DFT results

InHfTi2N4 (P2/m) by r2SCAN => formation energy -1.28 eV/atom
AuCu8 (I4/mmm) by PBEsol => lowest zone-center optical phonon frequency (negative if imaginary) 109.1 cm-1
IrCo2Ni8 (C2/m), uniaxial strain ∥ [010]: -2% by PBEsol+DMFT => largest lasting magnetic moment of any d shell in the paramagnetic regime 1.183 μB, maximum equal-time d-shell moment 1.726 μB, quasiparticle mass renormalization 2.342
Hf2TiNi4Ge4 (Immm) by PBEsol => Debye temperature ΘD from the average sound velocity 421.3 K
Pb3MgS4 (P4/mmm), +3% biaxial strain in the (001) plane, other dimensions held by HLE16 => electron effective mass m* 0.28 m₀
Ba3Mg2Cu2As4 (P-3m1), uniaxial strain ∥ [11-20]: +2% by r2SCAN => calculated Eg^dir 0.829 eV
InGa6As7 (R3m) by PBEsol => formation energy -0.28 eV/atom
CoNiV2Sb4 (P-3m1) by SevenNet-l3i5 (machine-learned potential) (remark: without LO-TO splitting) => highest Γ-point phonon frequency 222 cm-1
C6H3Cl3 (C2/c), -2.4% biaxial strain in (001), no Poisson relaxation by G0W0+BSE => binding energy of the lowest zero-momentum exciton 1.714 eV, refractive index at 589 nm including excitonic effects 1.788
cobalt phosphosulfide (CoPS) (P2_1/c) by HSE06 => calculated band gap 1.31 eV; vs measured: CoPS (pyrite-type derivative, tetragonal): band gap 0.4 eV (298 K)
MgRhCo2C (P4/mmm), +2.25% (001) biaxial strain by MN15-L => net spin moment 0.52 μB per atom
Ta2CrGe3C6 (P3m1), keeping the Ta2TiGe3C6 lattice by r2SCAN => C13 80.19 GPa, C33 322.2 GPa, C44 62.93 GPa, highest spin moment of any atom 2.197 μB, polycrystalline Poisson's ratio ν (Hill average) 0.262, longitudinal sound speed in the polycrystalline material 6.227 km s⁻¹